Simulation summary

r²SCAN run on Au7Pd2 in P-31m finished: mean atoms-in-molecules (AIM) basin volume for Pd = 15.5 Å3, mean atoms-in-molecules (AIM) basin volume for Au = 17.3 Å3
r²SCAN run on CuF4Pd in Pc finished: C11 = 149 GPa, C12 = 75.6 GPa, C13 = 80.3 GPa, C22 = 82.6 GPa, C23 = 70.0 GPa, C33 = 100 GPa
r2SCAN+rVV10 shifted to the HSE06 gap run on FrZnCmS3 in Cmcm finished: refractive index along the a axis at 589 nm = 2.36, refractive index n along [010] at λ = 589 nm = 2.22, n (E ∥ c, λ = 589 nm) = 2.36
r²SCAN run on Pu4Sb2AsN2 in C2/m finished: NN Pu–N separation = 2.19 Å, NN Pu–As separation = 2.88 Å, NN Pu–Sb separation = 3.29 Å
r²SCAN run on Sr2Pd6GaSn in C2/m finished: optical reflectivity R at 450 nm = 57 %, optical reflectivity R at 550 nm = 52 %, optical reflectivity R at 633 nm = 49 %, optical reflectivity R at 650 nm = 49 %
r²SCAN run on Ir4Nb5Rh in P4/mmm finished: theoretical band gap in the presence of spin-orbit coupling = 0.00 eV
r²SCAN run on Ca2ZnF8 in P-1 finished: C11 = 130 GPa, C12 = 52.2 GPa, C13 = 41.7 GPa, C22 = 98.7 GPa, C23 = 56.3 GPa, C33 = 92.0 GPa
r²SCAN run on ScHf4Rh5 in P4/mmm finished: average net Bader charge per Sc atom = 1.58 e, average net Bader charge per Hf atom = 1.63 e, average net Bader charge per Rh atom = -1.62 e